1. ZnRuO₄ (P2/c): r2SCAN+U shear elastic modulus 60 GPa, tensile modulus 161 GPa
2. ZnNi4O5 (C2/m): r²SCAN enthalpy of formation -1.23 eV/atom
3. YPt₂Si (Pnma), (100) facet: r²SCAN γ_surf 1.60 J/m²
4. ZrMo2O8 (C2/c), (11-1) surface: r²SCAN γ_surf 0.61 J/m²
5. Ba2Nb5O9 (P4/mmm), interstitial N: r²SCAN N binding energy (one added atom) 0.73 eV, relaxation volume Ω_rel of an interstitial nitrogen atom 5.9 Å^3, net cell magnetic moment change ΔM for one added N atom 0.75 Bohr magnetons
6. In2SnS (I-42d): HSEsol enthalpy of formation -0.25 eV/atom
7. MgAl₂GeN₄ (I4̄2m): r2SCAN+U, scaled to measurement r²SCAN+U emission energy Eem of Mn²⁺ 2.28 eV
8. Bi23AlGe2O40 (P1): r2SCANh calculated Eg 3.71 eV
9. Ba₂Nb₂O₇ (C2/m): r²SCAN density ρ 4.23 g cm⁻³, ΔE vs. competing phases 105 meV per atom, atomization energy per atom 6.43 eV/atom
10. Y₈Si₇O₂₅(NO₃) (Cm): r2SCAN0 density ρ 4.09 g cm⁻³, ΔE vs. competing phases 77 meV per atom
11. CaPd2As2 (I4/mmm), (116) surface: RPA, on RPBE's structures hydrogen adsorption energy in the random phase approximation 0.25 eV
12. TiRe₃ (P4/mmm): r²SCAN B0 308 GPa
13. PtAl₃₅N₃₆ (P3m1): r²SCAN atomic volume 10.5 Å³/atom
14. CoNb₂O₆ (P4₂/mnm): r2SCAN+rVV10 density ρ 5.56 g cm⁻³, ΔE vs. competing phases 22 meV per atom, atomization energy per atom 6.52 eV/atom; vs measured: CoNb2O6 (Pbcn): density 5.56 g/cm³
15. Zr₈SbSi₇O₃₂ (I4̄): PBE0 (remark: the magnetic order is undecided) net magnetic moment μ 0.02 μ_B/atom
16. NiAs-type TiSe (P6₃/mmc): r²SCAN maximum local moment m_max 1.03 Bohr magnetons, μ_0M_s 0.00 T, magnitude of the spin polarization at the Fermi level 0.00 %, E(lowest non-FM order) − E(FM) -61 meV per magnetic atom
17. LiH5C3O4 (P21/c): rev-vdW-DF2 area-normalized exfoliation energy 10.43 meV/Å²
18. HfMn₂Al₅ (I4/mmm): r²SCAN maximum local moment m_max 2.95 Bohr magnetons, μ_0M_s 0.54 T, magnitude of the spin polarization at the Fermi level 28 %, E(lowest non-FM order) − E(FM) 10 meV per magnetic atom
19. Ta₅Co (C2/m), (310) facet: r²SCAN γ_surf 2.65 J/m²
20. RbSn3As3 (Pnma), (102) surface: r2SCAN+rVV10 γ_surf 0.48 J/m²
21. Ca₂AlO₃Cl (P4/nmm): r2SCAN+rVV10 enthalpy of formation -3.25 eV/atom
22. Y₄N₂Te₂S (C2/m): G0W0 from r2SCAN (with r2SCAN's spin-orbit coupling added) calculated spin-orbit-corrected G0W0 minimum direct gap 2.25 eV, calculated G₀W₀+SOC gap difference Eg(direct) − Eg(fundamental) 0.23 eV
23. SrCu9Zn2 (I41/amd), (210) surface: RPBE (remark: relaxed again to a volume 9% larger than its try's) H adsorption energy (RPBE) -0.28 eV, *CO adsorption energy ΔE from RPBE -0.67 eV, RPBE adsorption energy difference ΔE_H − ΔE_CO 0.39 eV
24. TlBi₂O₆ (P4₂/mnm): r²SCAN density ρ 9.11 g cm⁻³, ΔE vs. competing phases 37 meV per atom, atomization energy per atom 3.55 eV/atom, total DOS at the Fermi energy 0.15 per eV per atom